First-principles data

According to r2SCAN+SOC, a neutral S vacancy defect in ordered AgTe₀.₅S₀.₅ in Pc, monoclinic (relative to the pure elements, supercell of 32 atoms) (remark: doubtful: it includes the strain energy of another functional's geometry) has a defect formation energy of 0.71 eV.
At the GGA-PBEsol level, neutral interstitial B in W₃CoB₃ in Cmcm, orthorhombic (relative to the pure elements, supercell of 42 atoms) shows a defect formation energy of 3.68 eV.